DFT results

Q: What does HSE06 + one-dimensional multiphonon theory give for a missing O atom (V_O) in tetragonal rutile SnO2 (total magnetic moment 1 μB for q = +1 and 0 μB for q = 0) (remark: from an extrapolated curve; near or past the s-wave limit, so it only shows fast capture; such values missed their lab check badly, and real capture can be far faster)?
A: The electron capture cross section by direct multiphonon emission at 300 K for the defect in charge state +1 is 7.1e-13 cm², the electron capture cross section by direct multiphonon emission at 150 K for the defect in charge state +1 is 1.1e-12 cm², the electron capture cross section by direct multiphonon emission at 450 K for the defect in charge state +1 is 5.5e-13 cm², the direct multiphonon electron capture coefficient at 300 K for the defect in charge state +1 is 1.7e-05 cm³/s and the E_a of the electron capture cross section around 300 K, defect initially in charge state +1 is -0.02 eV.

Task: estimate the HISS + one-dimensional multiphonon theory with HSE06 coupling result for the Li–vacancy complex (Li_Ga–V_O) in monoclinic Ga2O3 (O site with 3 Ga neighbours at a mean 1.91 Å and Ga site with 6 O neighbours at a mean 2.00 Å, magnetic moment 1 μ_B at q = -1 and 0 μ_B at q = -2, metastable configuration at q = -2) (remark: one charge is never the lowest (negative U); one vibration describes it poorly; the host also self-traps holes; other routes probably dominate; such values missed their lab check badly, and real capture can be far faster).
Answer: hole capture cross-section σ_p at 300 K via direct multiphonon emission, defect charge q = -2 before capture 2.3e-22 cm²

Q: What does DD-r2SCAN + one-dimensional multiphonon theory with HSE06 coupling give for B on C's site next to a vacancy of Si in 4H-SiC [P63mc] (on the hexagonal site of Si and the quasi-cubic site of C, net spin 1 μB at charge +2 and 0 μB at charge +1, in a metastable form at charge +1) (remark: it has rearranged away from the named sites; a lower state was found; one charge is never the lowest (negative U); the same atoms are lower as another defect; from an extrapolated curve; other routes probably dominate; such values missed their lab check badly, and real capture can be far faster)?
A: The electron capture cross section by direct multiphonon emission at 300 K for the defect in charge state +2 is 3.5e-23 cm².

Task: estimate the DD-r2SCAN + one-dimensional multiphonon theory with HSE06 coupling result for the Li–Mg complex (Li_Ga–Mg_Ga) in wurtzite GaN [P63mc] (total magnetic moment 1 μB for q = -2 and 0 μB for q = -3) (remark: the pair isn't bound at some charges; such values missed their lab check badly, and real capture can be far faster).
Answer: electron capture cross section by direct multiphonon emission at 300 K for the defect in charge state -2 1.4e-20 cm²

Task: estimate the DD-r2SCAN + one-dimensional multiphonon theory with HSE06 coupling result for the Ga–vacancy complex (Ga_Zn–V_O) in wurtzite ZnO [P63mc] (μ_tot(q = +3) = 0 μB, μ_tot(q = +2) = 1 μB, q = +3 in a metastable atomic configuration) (remark: one charge is never the lowest (negative U); the pair isn't bound at some charges; from an extrapolated curve; near or past the s-wave limit, so it only shows fast capture; such values missed their lab check badly, and real capture can be far faster).
Answer: electron capture cross section by direct multiphonon emission at 300 K for the defect in charge state +3 2e-12 cm²

Q: What does HSE06 + one-dimensional multiphonon theory give for Mg on Zn's site next to interstitial F in InGaZnO4 [P2/m] (with its cations ordered, net spin 1 μB at charge 0 and 0 μB at charge -1) (remark: the same atoms are lower as another defect; from an extrapolated curve; near or past the s-wave limit, so it only shows fast capture; such values missed their lab check badly, and real capture can be far faster)?
A: The hole capture cross-section σ_p at 300 K via direct multiphonon emission, defect charge q = -1 before capture is 9e-13 cm², the hole capture cross-section σ_p at 150 K via direct multiphonon emission, defect charge q = -1 before capture is 2e-12 cm², the hole capture cross-section σ_p at 450 K via direct multiphonon emission, defect charge q = -1 before capture is 5.5e-13 cm², the nonradiative hole capture coefficient at 300 K, direct multiphonon emission, for a centre initially in charge state -1 is 7.3e-06 cm³/s and the local Arrhenius activation energy of the cross-section for capturing a hole at charge -1, near 300 K is -0.03 eV.

Q: What does r2SCAN + one-dimensional multiphonon theory with HSE06 coupling give for an As atom occupying an O lattice site (As_O) in baddeleyite (ZrO2) (at the O site with 3 Zr neighbors (average distance 2.09 Å), spin moment 1 μB in the 0 charge state and 0 μB in the -1 charge state) (remark: it has rearranged away from the named sites; one charge is never the lowest (negative U); the host also self-traps holes; from an extrapolated curve; other routes probably dominate; such values missed their lab check badly, and real capture can be far faster)?
A: The hole capture cross-section σ_p at 300 K via direct multiphonon emission, defect charge q = -1 before capture is 3e-23 cm².

Q: What does HISS + one-dimensional multiphonon theory with HSE06 coupling give for Mg on Al's site next to a vacancy of Al in wurtzite AlN [P63mc] (net spin 2 μB at charge 0 and 3 μB at charge -1) (remark: the spin is unsure; may be a broken-symmetry spin state; the carrier changes its orbital on the way; other routes probably dominate; such values missed their lab check badly, and real capture can be far faster)?
A: The hole capture cross-section σ_p at 300 K via direct multiphonon emission, defect charge q = -1 before capture is 1.3e-17 cm².

Task: estimate the DD-r2SCAN + one-dimensional multiphonon theory with HSE06 coupling result for Ge on Al's site next to a vacancy of O in α-Al2O3 [R-3c] (net spin 0 μB at charge +1 and 1 μB at charge 0) (remark: other routes probably dominate; depends on where the coupling is taken; such values missed their lab check badly, and real capture can be far faster).
Answer: electron capture cross section by direct multiphonon emission at 300 K for the defect in charge state +1 6e-19 cm²